DFT results

When the Al-K pair (Al_Si–K_i) in α-quartz silicon(IV) oxide (P3221) (charge +1, spin 1/2, about C1 symmetry, nucleus: K with 8 O at 2.42 to 3.09 Å, part of the defect, 3.24 Å from the atom with the most spin) is calculated with PBEsol on HSE06 geometries (remark: HSE06, which gave the structure, may spread the hole too far), the ³⁹K nuclear quadrupole coupling constant (NQCC), eQV_zz/h is -5.68 MHz and the ∫(ρ↑ − ρ↓) dV over the atom's Voronoi cell is -0.001 electrons.